{"formula": "Pd₂HfSi", "sg": "Cmcm, orthorhombic", "xc": "DFT-r2SCAN", "volume [Å^3/atom]": 15.8}
{"formula": "ScMgNiRh", "sg": "F-43m, cubic", "xc": "DFT-r2SCAN", "volume [Å^3/atom]": 15.2}
{"formula": "Sr₇Br₂Cl₁₂", "sg": "P-6, hexagonal", "xc": "r²SCAN+rVV10", "volume [Å^3/atom]": 26.4}
{"formula": "La2FeRhGe4", "sg": "Amm2", "xc": "DFT-r2SCAN", "volume [Å^3/atom]": 20.4}
{"formula": "ScCmGe₂O₇", "sg": "C2, monoclinic", "xc": "DFT-r2SCAN", "volume [Å^3/atom]": 13.4}
{"formula": "EuSn(AsO₄)₂", "sg": "C2/m, monoclinic", "xc": "DFT-r2SCAN", "volume [Å^3/atom]": 14.2}
{"formula": "Zr4In5Ga2", "sg": "P2/m", "xc": "DFT-r2SCAN", "volume [Å^3/atom]": 21.1}
{"formula": "YZrZn2", "sg": "P4/mmm", "xc": "DFT-r2SCAN", "volume [Å^3/atom]": 20.3}
{"formula": "LuTiO3Cl", "sg": "C2/m", "xc": "DFT-r2SCAN", "volume [Å^3/atom]": 14.4}
{"formula": "ZrAuZnSn", "sg": "Pmmm", "xc": "DFT-r2SCAN", "volume [Å^3/atom]": 18.9}
{"formula": "Hf₂ZrC₃", "sg": "Pnma, orthorhombic", "xc": "DFT-r2SCAN", "volume [Å^3/atom]": 12.7}
{"formula": "YCo₆As₄", "sg": "P-6m2, hexagonal", "xc": "DFT-r2SCAN", "volume [Å^3/atom]": 13.3}
{"formula": "V12Sn3Si", "sg": "Pmmm", "xc": "DFT-r2SCAN", "volume [Å^3/atom]": 14.7}
{"formula": "Zr₂₃S₃₂", "sg": "P1, triclinic", "xc": "DFT-r2SCAN", "volume [Å^3/atom]": 20.3}
{"formula": "KPdSb₂", "sg": "R3m, rhombohedral", "xc": "r²SCAN+rVV10", "volume [Å^3/atom]": 28.6}
{"formula": "PtZn₇", "sg": "Fm-3m, cubic", "xc": "DFT-r2SCAN", "volume [Å^3/atom]": 14.0}